Computed values

GaAs (F-43m) with Hf on 6.25% of the Ga sites (1.4×10²¹ cm⁻³) (periodic array of neutral dopants, at the undoped r2SCAN lattice, no spin-orbit coupling) was studied in HSE06 on r2SCAN geometries (remark: not checked against measurements), where its mean energy of the third-lowest minority-spin Hf d level in the conduction band (above the valence band edge) equals 4.54 eV, its bottom of the third-lowest minority-spin Hf d level in the conduction band (above the valence band edge) equals 4.52 eV, its top of the third-lowest minority-spin Hf d level in the conduction band (above the valence band edge) equals 4.55 eV, its filling of the third-lowest minority-spin Hf d level in the conduction band equals 0.0 % and its share on Hf of the third-lowest minority-spin Hf d level in the conduction band equals 42 %.